{"formula": "monoclinic Bi2MgNiO6", "sg": "P2_1/c", "xc": "r²SCAN+U", "volume [Å³ per atom]": 11.8}
{"formula": "monoclinic Cs2ThCl8", "sg": "C2/m", "xc": "r²SCAN+rVV10", "electrons per atom (filled shells, Cs 5p)": 6.0, "band centre from the valence band top (filled shells, Cs 5p) [eV]": -6.19, "electrons per atom (filled shells, Th 6d)": 2.0, "electrons per atom (filled shells, Th 5f)": 0.6, "band centre from the valence band top (filled shells, Th 5f) [eV]": -0.98, "electrons per atom (filled shells, Cl 3p)": 5.4}
{"formula": "tetragonal Mg5Sn4Bi", "sg": "P4/mmm", "xc": "r2SCAN meta-GGA", "colour CIELAB (L*)": 86, "colour CIELAB (a*)": 2, "colour CIELAB (b*)": 1, "colour CIELAB (C*)": 2}
{"formula": "triclinic PbZnBP2O9", "sg": "P-1", "xc": "r2SCAN meta-GGA", "mean Bader charge (Pb) [e]": 1.55, "mean Bader charge (Zn) [e]": 1.46, "mean Bader charge (B) [e]": 2.45, "mean Bader charge (P) [e]": 3.88, "mean Bader charge (O) [e]": -1.47}